When orthorhombic Ti$_3$TaSi$_8$ (Pmm2, no. 25) is calculated with PET-OMAD-S (machine-learned potential), the formation energy is -0.61 eV/atom.

We ran DFT (r2SCAN) on trigonal GaBAsSb (P3m1, no. 156) (remark: doubtful: it includes the strain energy of another functional's geometry) and found that its formation energy is 0.24 eV/atom.

We ran EAM (force field) on Co2Pd2Ni (R3m) and found that its shear modulus (Hill average) is 56.88 GPa, its Young's modulus (Hill average) is 153.5 GPa, its elastic constant C11 is 266.1 GPa, its elastic constant C12 is 132.5 GPa, its elastic constant C13 is 113.3 GPa and its elastic constant C33 is 276.9 GPa.

When orthorhombic MgGeO$_2$ (Cmc2$_1$, no. 36) (+0.75% strain applied along the [010] axis) is calculated with rev-vdW-DF2, the longest distance from Ge to its first shell of neighbours is 2.196 Å and the mean transverse strain is -0.204 %.